Calculated properties

- hexagonal GaNbCo2 in P63/mmc, no. 194: DFT-r2SCAN resistivity times mean free path along worst axis 50.1 ×10⁻¹⁶ Ω m²
- monoclinic Zn4Mg7La3 in C2/m, no. 12: DFT-r2SCAN resistivity times mean free path along worst axis 37.7 ×10⁻¹⁶ Ω m², spin polarisation of current 7 %
- tetragonal Cu4RhMg5 in P4/mmm, no. 123: DFT-r2SCAN resistivity times mean free path along worst axis 14.7 ×10⁻¹⁶ Ω m²
- orthorhombic BiPd6Mg5 in Cmmm, no. 65: DFT-r2SCAN resistivity times mean free path along worst axis 14.8 ×10⁻¹⁶ Ω m²
- La2ZnAs4 in I-4m2: DFT-r2SCAN resistivity times mean free path along worst axis 669 ×10⁻¹⁶ Ω m²
- monoclinic Y6SiP2Se3 in C2/m, no. 12: DFT-r2SCAN resistivity times mean free path along worst axis 27.1 ×10⁻¹⁶ Ω m²
- orthorhombic Ga2La5Te2 in Cmce, no. 64: r2SCAN+rVV10 resistivity times mean free path along worst axis 65.7 ×10⁻¹⁶ Ω m², spin polarisation of current 52 %
- trigonal ZnPtTi in P-3m1, no. 164: DFT-r2SCAN resistivity times mean free path along worst axis 32.8 ×10⁻¹⁶ Ω m²